DFT results

According to r2SCAN meta-GGA, ordered Ta0.5Nb0.5 (110) [Cmmm, orthorhombic] has a surface energy of 2.72 J/m2.